Q: What does ωB97M-V//ωB97X-D3(BJ) give for gaseous Ru(acac)2(cod) (name: bis(acetylacetonato)(1,5-cyclooctadiene)ruthenium)?
A: The weight of Ru-centered 4d orbitals in the relaxed anion's excess-electron orbital is 75 %, the weight of O-centered 2p orbitals in the relaxed anion's excess-electron orbital is 13 %, the weight of C-centered 2p orbitals in the relaxed anion's excess-electron orbital is 6 % and the RMS radius of the excess-electron orbital in the relaxed anion is 1.6 Å.